Simulation summary

formula & symmetry & case & method & remark & result & expt. \\
\hline
Rb₂CuAuC₄ & P4/mmm & m/n superlattice, m = 1, n = 1 & GGA-PBEsol & - & C33 360.0 GPa; C44 1.33 GPa; median optical excitation energy 4.399 eV; Hill-averaged Poisson ratio 0.295 & - \\
Ti3Nb3Si2 & Pmm2 & 1 + 1 superlattice & AM05 & - & reflectance R at λ = 589 nm 57.96 %; real part of the complex refractive index at 589 nm 3.714; extinction coefficient at 589 nm 3.621; real part of the complex refractive index at 193 nm 1.575; extinction coefficient at 193 nm 2.423 & - \\
YSeS & Pmmn & m/n superlattice, m = 2, n = 2 & HSEsol & - & onset energy of strong light absorption (abs. coeff. 10/μm) 3.608 eV; reflectance R at λ = 589 nm 21.82 %; real part of the complex refractive index at 589 nm 2.752; extinction coefficient at 589 nm 0.040; real part of the complex refractive index at 193 nm 2.350; extinction coefficient at 193 nm 1.747 & - \\
Hf₂Ti₂In₂AlGa & Pmm2 & m/n superlattice, m = 2, n = 2 & GGA-PBEsol & - & calculated band gap 0.00 eV & - \\
Fe3CoIn4 & P4/mmm & - & SevenNet-l3i5 (machine-learned potential) & - & bulk elastic modulus 144 GPa & - \\
Ba₄GeP & P4/mmm & - & HSE06 hybrid DFT & - & DOS near EF (about ±0.4 eV) 0.458 states/eV per atom; Hill shear modulus 12.74 GPa; Young's modulus (Voigt–Reuss–Hill average) 33.03 GPa; C11 43.96 GPa; C12 25.98 GPa; C13 10.89 GPa & - \\
Hf₂Zr₂FeCoNi₂ & Amm2 & m/n superlattice, m = 1, n = 1 & r2SCAN meta-GGA & - & E_f -0.26 eV per atom & - \\
Nb2C & P-3m1 & - & HSE06 hybrid DFT & - & calculated band gap 0.00 eV & NbC0.5 (alloy, orthorhombic): band gap 0 eV (a metal, no gap) \\
WRh₂ & Cmcm & - & GGA-PBEsol & - & E_f -0.27 eV per atom & - \\
NaCuMnTeSe & P3m1 & m/n superlattice, m = 3, n = 3 & HSE06 hybrid DFT & - & magnetic moment 1.00 μB/atom & - \\
Y3PTe2 & P-3m1 & - & MS-PBEl & doubtful: it includes the strain energy of another functional's geometry & E_f -1.55 eV per atom & - \\
SrCaO₂ & R3̄m & m/n superlattice, m = 1, n = 1 & r2SCAN meta-GGA & - & Debye temperature ΘD from the average sound velocity 528.2 K & - \\